Simulation summary

When SnCs2Br2Cl2 (I4/mmm) is calculated with r2SCAN+rVV10, the ab-plane effective electron mass is 0.24 m₀ and the electron m* (∥ c) is 3.7 m₀.

When C14H10FNO2 (P21) is calculated with r2SCAN+rVV10, the electron m* (∥ a) is 1.8 m₀ and the electron mass parallel to the b-axis is 30 m₀.

When C7H4O2ClF (P-1) is calculated with r2SCAN+rVV10, the electron effective mass me* (4° off the b-axis) is 2.7 m₀ and the electron effective mass at 3° from the normal to the bc plane is 5.2 m₀.

When ScMgCsI6 (P312) is calculated with r2SCAN+rVV10, the ab-plane effective electron mass is 6.0 m₀ and the electron m* (∥ c) is 28 m₀.

When C24H28Co2 (P-1) is calculated with r2SCAN+rVV10, the me* (15° from [10−1]) is 6.3 m₀, the electron effective mass me* (14° off the b-axis) is 8.8 m₀ and the me* (16° from [1−11]) is 48 m₀.

We ran r2SCAN+rVV10 on SnH2F2 (P21) and found that its me* (4° from [101]) is 0.44 m₀, its electron mass parallel to the b-axis is 0.85 m₀ and its me* (4° from [10−1]) is 1.1 m₀.

We ran r²SCAN on Ba2Sb2O7 (Imma) and found that its electron mass parallel to the b-axis is 0.33 m₀, its electron m* (∥ a) is 0.36 m₀ and its electron m* (∥ c) is 0.37 m₀.

When Al3Sr5F19 (I4/m) is calculated with r²SCAN, the ab-plane effective electron mass is 0.56 m₀ and the electron m* (∥ c) is 0.59 m₀.

When NaHBrCl (Cm) is calculated with r2SCAN+rVV10, the electron m* at 2° relative to the c axis is 0.26 m₀, the electron mass parallel to the b-axis is 0.49 m₀ and the electron effective mass at 2° from the normal to the bc plane is 0.50 m₀.

We ran r²SCAN on NbCaF6 (C2) and found that its electron m* at 3° relative to the c axis is 12 m₀.

When C12H20N6O8S2Zn (C2/m) is calculated with r2SCAN+rVV10, the electron m* at 6° relative to the c axis is 2.5 m₀, the electron mass parallel to the b-axis is 6.0 m₀ and the electron effective mass at 6° from the normal to the bc plane is 11 m₀.

When AlAuK2Cl6 (C2) is calculated with r2SCAN+rVV10, the electron effective mass at 20° from the normal to the bc plane is 0.59 m₀, the electron m* at 20° relative to the c axis is 1.1 m₀ and the electron mass parallel to the b-axis is 1.5 m₀.

We ran r2SCAN+rVV10 on In2CuPSe2 (I-4m2) and found that its ab-plane effective electron mass is 0.044 m₀ and its electron m* (∥ c) is 0.043 m₀.

When Mg3CrBr8 (C2/m) is calculated with r2SCAN+U+rVV10, the electron effective mass at 15° from the normal to the bc plane is 2.6 m₀, the electron mass parallel to the b-axis is 4.9 m₀ and the electron m* at 15° relative to the c axis is 5.5 m₀.

We ran r2SCAN+U on Co2Ge3O8 (C2/m) and found that its electron mass parallel to the b-axis is 0.31 m₀, its electron m* at 7° relative to the c axis is 0.36 m₀ and its electron effective mass at 7° from the normal to the bc plane is 0.45 m₀.

When DyTmO2CN2 (P3m1) is calculated with r²SCAN, the ab-plane effective electron mass is 0.59 m₀ and the electron m* (∥ c) is 1.2 m₀.

We ran r2SCAN+rVV10 on PtBa3Se2 (Immm) and found that its electron m* (∥ a) is 0.52 m₀, its electron mass parallel to the b-axis is 0.82 m₀ and its electron m* (∥ c) is 1.2 m₀.

We ran r2SCAN+U on MgCoF5 (C2/c) and found that its electron effective mass along a direction 13° from [100] is 49 m₀.

We ran r2SCAN+rVV10 on K3Ho2TmSe6 (C2/m) and found that its electron m* (∥ a) is 0.45 m₀, its electron mass parallel to the b-axis is 0.45 m₀ and its electron effective mass perpendicular to the ab plane is 0.71 m₀.

When NpSr5N5 (C2) is calculated with r²SCAN, the electron mass parallel to the b-axis is 0.64 m₀, the me* (10° from [10−1]) is 3.1 m₀ and the me* (17° from [101]) is 14 m₀.

We ran r²SCAN on Nd(SeO3)Cl (Pnma) and found that its electron mass parallel to the b-axis is 1.6 m₀, its electron m* (∥ c) is 3.9 m₀ and its electron m* (∥ a) is 4.2 m₀.

When B2O3 (C2/m) is calculated with r2SCAN+rVV10, the electron mass parallel to the b-axis is 0.51 m₀, the conduction-band effective mass at 3° from the normal to the (001) plane is 6.3 m₀ and the electron effective mass along a direction 3° from [100] is 13 m₀.

When YGdS2F2 (P4mm) is calculated with r²SCAN, the ab-plane effective electron mass is 0.34 m₀ and the electron m* (∥ c) is 1.0 m₀.

When (C2H6OS)(CHBr3) (Cc) is calculated with r2SCAN+rVV10, the me* (2° from [10−1]) is 2.0 m₀, the electron mass parallel to the b-axis is 4.8 m₀ and the me* (18° from [101]) is 7.0 m₀.